DFT results

Calculations on nitratine (nitrate of soda) (+0.5% [11-20] uniaxial strain) with GGA-PBEsol (remark: doubtful) yield a directional harmonic mean hole mass ⟨1/mh*⟩⁻¹ of 6.811 m_0.
With rev-vdW-DF2, we obtain for AlB5N6 (space group Cm) a directional harmonic mean hole mass ⟨1/mh*⟩⁻¹ of 0.978 m_0.
Calculations on Ge1 Hf5 N8 (space group F-43m, cubic) with GGA-PBE (remark: doubtful) yield a directional harmonic mean hole mass ⟨1/mh*⟩⁻¹ of 0.695 m_0.
Calculations on F4 H4 N1 Sc1 (space group I4/mcm, tetragonal) with DFT-LDA (remark: doubtful) yield a directional harmonic mean hole mass ⟨1/mh*⟩⁻¹ of 1.562 m_0.
Calculations on Ga3 In5 S3 Se5 (space group Pm, monoclinic) (biaxial ε∥ = +1%, (001) plane) with PBE+D3 (remark: doubtful: the gap is so narrow that the bands may be inverted) yield a directional harmonic mean hole mass ⟨1/mh*⟩⁻¹ of 0.115 m_0.
With PBE+D3, we obtain for Ga1 In2 P3 (space group Imm2, orthorhombic) (+0.75% [100] uniaxial strain) a directional harmonic mean hole mass ⟨1/mh*⟩⁻¹ of 0.136 m_0, a strain energy of 0.393 meV per atom and a uniaxial stress σ (positive in tension) of 0.697 GPa.
With SCAN, we obtain for BaCaW2O8 (space group I-4) (remark: doubtful) a directional harmonic mean hole mass ⟨1/mh*⟩⁻¹ of 2.491 m_0.
With GGA-PBE, we obtain for Sc2PbTiO6 (space group P4/mmm) (remark: doubtful) a directional harmonic mean hole mass ⟨1/mh*⟩⁻¹ of 0.980 m_0.